[DFT (r2SCAN)] hexagonal Re2GeSi (space group P-6m2, no. 187): volume per atom = 14.7 Å3/atom